Calculated properties

At the r2SCAN+U shifted to the HSE06 gap level, gold chromium oxide (AuCrO₂) (R3̄m, No. 166) shows a theoretical E_onset − E_g of 0.54 eV, an absorption threshold for vertical transitions at α = 10 μm⁻¹ of 2.81 eV, a direct optical absorption coefficient α at λ = 589 nm of 0.00 per μm and a theoretical maximum power conversion efficiency of a 0.5 μm thick solar cell from direct absorption of 5.7 %.
According to r2SCAN+U, RbLaMnWO6 (P21) has a shortest W–O bond length of 1.84 Å, a shortest Mn–O bond length of 2.14 Å, a shortest La–O bond length of 2.45 Å and a shortest Rb–O bond length of 2.75 Å.